DFT results

Calculations on the (100) facet of zirconium titanate (ZrTiO4) (C2/m, #12) (10.3-Å-thick slab) with DFT-PBEsol (remark: doubtful: it includes the strain energy of another functional's geometry) yield a surface energy σ of 1.22 J/m2.
With PET-OMat-S (machine-learned potential), we obtain for the (100) surface of Ag3Sb (Pmmn) (9.6 Å film) a surface energy σ of 0.44 J/m2.
Calculations on the (001) surface of SrSi2 (P4132) (4.9 Å film) with DFT-PBEsol yield a surface energy σ of 0.92 J/m2.
With DFT-PBEsol, we obtain for Ga3AlSb4(11-20) (P3m1, #156) (10.8-Å-thick slab) a surface energy σ of 0.51 J/m2.
Calculations on PbBi(110) (P4/mmm, #123) (12.2-Å-thick slab) with SevenNet-l3i5 (machine-learned potential) yield a surface energy σ of 0.22 J/m2.
Calculations on HfZrCN(11-20) (R3m, #160) (8.1-Å-thick slab) with DFT-PBEsol yield a surface energy σ of 3.33 J/m2.
Calculations on alpha-cristobalite silica(001) (8.9-Å-thick slab) with revPBE (remark: doubtful: it includes the strain energy of another functional's geometry) yield a surface energy σ of 1.88 J/m2. In experiments on SiO2 (phase not stated), the mean surface energy is 0.287 J/m².
With r2SCAN+rVV10, we obtain for the (100) facet of lithium thiophosphate (Li3PS4) (I-42m, #121) (5.5-Å-thick slab) a surface energy σ of 0.60 J/m2.
Calculations on Heusler TiRu2Al(110) (4.3-Å-thick slab) with optB88-vdW (remark: doubtful: it includes the strain energy of another functional's geometry) yield a surface energy σ of 2.55 J/m2.
Calculations on the (110) facet of manganese (Mn) (Fm-3m, #225) (8.7-Å-thick slab) with MEAM (force field) yield a surface energy σ of 1.52 J/m2.
With r2SCAN+rVV10, we obtain for CaPd2P2(100) (I4/mmm, #139) (4.1-Å-thick slab) (remark: doubtful: it includes the strain energy of another functional's geometry) a surface energy σ of 1.19 J/m2.
With DFT-PBE, we obtain for Ge3SSeTe(010) (Cm, #8) (8.0-Å-thick slab) a surface energy σ of 0.17 J/m2.
Calculations on cubic gallium phosphide(110) (5.8-Å-thick slab) with LDA (VWN) (remark: doubtful: it includes the strain energy of another functional's geometry) yield a surface energy σ of 1.05 J/m2. When the (110) surface of GaP (F-43m) is measured, the surface energy is 1.5 J/m² (single crystal, (110) face, indentation bend fracture).
With rVV10, we obtain for Ni2PAs(11-20) (P-6m2, #187) (5.2-Å-thick slab) (remark: doubtful: it includes the strain energy of another functional's geometry) a surface energy σ of 1.17 J/m2.
Calculations on HfVSi4(010) (Amm2, #38) (7.1-Å-thick slab) with DFT-PBE yield a surface energy σ of 1.62 J/m2.
Calculations on the (11-20) surface of AlBAs2 (R3m) (7.4 Å film) with SevenNet-l3i5 (machine-learned potential) yield a surface energy σ of 0.42 J/m2.
With DFT-PBEsol, we obtain for the (101) surface of EuCo2As2 (I4/mmm) (7.4 Å film) a surface energy σ of 1.24 J/m2.
With revPBE, we obtain for zirconium carbosulfide MAX phase(11-20) (5.1-Å-thick slab) (remark: doubtful: it includes the strain energy of another functional's geometry) a surface energy σ of 2.07 J/m2.
With DFT-PBEsol, we obtain for chalcopyrite zinc tin phosphide(110) (I-42d, #122) (6.0-Å-thick slab) a surface energy σ of 0.84 J/m2.
Calculations on TiSiC2(11-20) (R3m, #160) (4.8-Å-thick slab) with PET-MAD-S 1.6+D3(BJ) (machine-learned potential) yield a surface energy σ of 2.42 J/m2.
Calculations on the (001) facet of tellurium (Te) (Pm-3m, #221) (12.8-Å-thick slab) with DFT-PBE yield a surface energy σ of 0.14 J/m2.
With PW91, we obtain for the (001) facet of tin carbide (SnC) (Pnnm, #58) (5.3-Å-thick slab) (remark: doubtful: it includes the strain energy of another functional's geometry) a surface energy σ of 0.52 J/m2.
With DFT (LDA), we obtain for C49 titanium disilicide(001) (Cmcm, #63) (7.2-Å-thick slab) (remark: doubtful: it includes the strain energy of another functional's geometry) a surface energy σ of 1.98 J/m2.
Calculations on the (010) surface of TaNbAsP (Imm2) (5.2 Å film) with DFT-PBE yield a surface energy σ of 2.54 J/m2.